Calculated properties

compound; symmetry; experiment; theory; result
C1 F6 O2 Te1; P-1; -; r2SCAN+rVV10; "theoretical density 3.35 g/cm³; decomposition energy (negative if stable) 12 meV atom⁻¹; cohesion energy 4.07 eV atom⁻¹"
Al2 Na3 O12 V3; Ia-3d; -; r2SCAN+U; "theoretical density 3.51 g/cm³; decomposition energy (negative if stable) -16 meV atom⁻¹"
O2 Pb1; P-1; "O2 Pb1 (P42/mnm): density 9.3 g/cm³ (specific gravity); O2 Pb1 (rutile, P42/mnm): cohesive energy 232.3 kcal/mol"; r²SCAN; "theoretical density 8.63 g/cm³; decomposition energy (negative if stable) 80 meV atom⁻¹; cohesion energy 3.72 eV atom⁻¹; electronic density of states at the Fermi level N(EF) 0.03 per eV per atom"
Li2 Ni23 O24; R-3m; -; r2SCAN+U; "theoretical density 6.54 g/cm³; decomposition energy (negative if stable) 3 meV atom⁻¹"
Mg2Zn(CN2)3; R-3c; -; r²SCAN; "theoretical density 3.01 g/cm³; decomposition energy (negative if stable) 20 meV atom⁻¹; cohesion energy 5.24 eV atom⁻¹"
Bi2 Gd1 Mn1; P4/nmm; -; r²SCAN; "theoretical density 9.80 g/cm³; decomposition energy (negative if stable) 54 meV atom⁻¹; cohesion energy 3.47 eV atom⁻¹; electronic density of states at the Fermi level N(EF) 0.21 per eV per atom"
(N2O)(CF4)2(PF5)5; R3m; -; r2SCAN+rVV10; "theoretical density 2.56 g/cm³; decomposition energy (negative if stable) 26 meV atom⁻¹; cohesion energy 4.18 eV atom⁻¹"
alpha-Ti3AlC2; -; density 4.2 g/cm³ (312 MAX phase); r²SCAN; "theoretical density 4.25 g/cm³; decomposition energy (negative if stable) -9 meV atom⁻¹; cohesion energy 6.36 eV atom⁻¹; electronic density of states at the Fermi level N(EF) 0.28 per eV per atom"
ordered Ge0.4Si0.6; P41212; -; r2SCAN+rVV10; "theoretical density 3.58 g/cm³; decomposition energy (negative if stable) 48 meV atom⁻¹; cohesion energy 4.47 eV atom⁻¹"
Cs1 O6 W2; R3m; -; r²SCAN; "theoretical density 7.17 g/cm³; decomposition energy (negative if stable) 24 meV atom⁻¹; cohesion energy 6.09 eV atom⁻¹; electronic density of states at the Fermi level N(EF) 0.18 per eV per atom"
C24 In1 La3; P-6m2; -; r2SCAN+rVV10; "theoretical density 4.14 g/cm³; decomposition energy (negative if stable) 74 meV atom⁻¹; cohesion energy 7.22 eV atom⁻¹; electronic density of states at the Fermi level N(EF) 0.26 per eV per atom"
Ag1 O5 Te1 V1; P21/c; -; r2SCAN+rVV10; "theoretical density 5.65 g/cm³; decomposition energy (negative if stable) 3 meV atom⁻¹; cohesion energy 4.70 eV atom⁻¹"
Au1 B1 Pd3; Pm-3m; -; r²SCAN; "theoretical density 12.15 g/cm³; cohesion energy 4.53 eV atom⁻¹; electronic density of states at the Fermi level N(EF) 0.091 per eV per atom"
Ir8 Tl1 W1; Cmmm; -; r²SCAN; "theoretical density 19.67 g/cm³; decomposition energy (negative if stable) 106 meV atom⁻¹; cohesion energy 6.75 eV atom⁻¹; electronic density of states at the Fermi level N(EF) 0.65 per eV per atom"
C31 Pa1 Ti30; R-3; -; r²SCAN; "theoretical density 5.26 g/cm³; decomposition energy (negative if stable) 37 meV atom⁻¹; cohesion energy 7.11 eV atom⁻¹; electronic density of states at the Fermi level N(EF) 0.15 per eV per atom"
Bi1 Mg2 Nb3 O20 Pb4; Cm; -; r²SCAN; "theoretical density 7.35 g/cm³; decomposition energy (negative if stable) 47 meV atom⁻¹; cohesion energy 4.98 eV atom⁻¹"